Calculations on tetragonal Zr2Ti2CrN5(110) surface (I4mm) (slab thickness = 4.4 Å) with PBEsol (remark: not the ground state) yield a net magnetic moment of 0.19 μB per atom. Calculations on tetragonal Mn2Fe3Pt2Ni3 (P4mm) with r2SCAN (remark: not the ground state) yield a net magnetic moment of 2.03 μB per atom. Calculations on monoclinic Sr2FeNbO6(010) surface (P2_1/c) (slab thickness = 8.3 Å) with HISS (remark: not the ground state) yield a net magnetic moment of 0.50 μB per atom. Calculations on scheelite-type EuMoO4 with HLE17 yield a net magnetic moment of 1.17 μB per atom. With PBEsol, we obtain for a (11-20) thin film of ScCu4P2 (film thickness ~8 Å, plane indexed on the ordered lattice, Co replacing the outermost Cu atoms) a net magnetic moment of 0.30 μB per atom. Calculations on cubic ScCoCuIn(110) surface (F-43m) (slab thickness = 6.6 Å) with r2SCAN yield a net magnetic moment of 0.24 μB per atom. With HSEsol, we obtain for orthorhombic V2Cr2GaSe8(110) surface (Imm2) (slab thickness = 5.0 Å) a net magnetic moment of 0.69 μB per atom. Calculations on tetragonal FeCo4Ga5(110) surface (P4/mmm) (slab thickness = 8.0 Å) with HSE06 yield a net magnetic moment of 0.87 μB per atom. Calculations on orthorhombic Ni5Si (Cmmm) with HSE06 yield a net magnetic moment of 0.54 μB per atom. Calculations on orthorhombic MnCr2TeO8(010) surface (Cmmm) (slab thickness = 9.6 Å) with r2SCAN (remark: not the ground state) yield a net magnetic moment of 0.75 μB per atom. With PBEsol, we obtain for tetragonal Cr3Ru(110) surface (P4/mmm) (slab thickness = 6.0 Å) (remark: doubtful) a net magnetic moment of 0.24 μB per atom. Calculations on Ti2Co3Pt3 (R-3m) with PBEsol yield a net magnetic moment of 0.33 μB per atom. Calculations on hexagonal FePt5 (P-62m) with r2SCAN yield a net magnetic moment of 0.90 μB per atom. Calculations on orthorhombic PdCrO4(100) surface (Cmmm) (slab thickness = 9.4 Å) with r2SCAN yield a net magnetic moment of 0.22 μB per atom. With LDA, we obtain for orthorhombic U2CrN3(010) surface (Immm) (slab thickness = 5.5 Å) a net magnetic moment of 0.69 μB per atom. With PBEsol, we obtain for trigonal RhCo(10-10) surface (P-3m1) (slab thickness = 6.8 Å) a net magnetic moment of 0.90 μB per atom. With r2SCAN, we obtain for tetragonal TiPd2Zn3(110) surface (P4mm) (slab thickness = 4.5 Å) a net magnetic moment of 0.18 μB per atom. With PBEsol, we obtain for monoclinic Fe2Pt2Ni3 (C2/m) a net magnetic moment of 1.17 μB per atom. With r²SCAN+D3(BJ), we obtain for orthorhombic CaV2O5 (Cmcm) a net magnetic moment of 0.25 μB per atom. Calculations on orthorhombic FeCoNi(001) surface (Pnma) (slab thickness = 7.4 Å) with HSE06 yield a net magnetic moment of 1.95 μB per atom. With mBEEF, we obtain for tetragonal ZrMnPt2(100) surface (I4/mmm) (slab thickness = 12.0 Å) a net magnetic moment of 1.04 μB per atom. Calculations on the (100) surface of Na2SrCoO4 (I-4) (5.7 Å film) with r2SCAN yield a net magnetic moment of 0.38 μB per atom. With PBEsol, we obtain for rhombohedral IrCo7(11-20) surface (R-3m) (slab thickness = 6.3 Å) a net magnetic moment of 1.52 μB per atom. Calculations on a (101) thin film of TiHg (t ≈ 14 Å, outermost Hg atoms replaced with Cd) with r2SCAN yield a net magnetic moment of 0.61 μB per atom.